DFT results

formula  space group  method  remark  formation energy per atom [eV atom⁻¹]
BaO9Ru3Sr2  No. 160  PBEsol  -  -1.90
Co4MoNi2W  No. 65  HSE06  -  0.44
Ag5Cu  No. 123  HSE06  doubtful: it includes the strain energy of another functional's geometry  0.03
ordered GaSe0.75S0.25  No. 12  HSE06+D3(BJ)  doubtful: it includes the strain energy of another functional's geometry  -0.70
Ga2S4Se  No. 87  r2SCAN  -  -0.51
CaCu2Si  R-3m  HSE06  doubtful: it includes the strain energy of another functional's geometry  -0.29
Cs2LiAgBr4  P4mm  rVV10  -  -1.63
MoSi2Ta2  No. 127  MACE-MPA-0 (machine-learned potential)  -  -0.51
CaCoIrSi2  No. 119  optB88-vdW  doubtful: it includes the strain energy of another functional's geometry  -0.78
AlNi4  No. 74  PBEsol  -  -0.28
ScAgTe2  R3m  r2SCAN  -  -0.94
MgNi  No. 194  r2SCAN  -  -0.10